Calculated properties

- Mg2RuIn (#194): LDA D(E) averaged from about 0.2 eV below to about 0.2 eV above E_F 0.542 states/eV per atom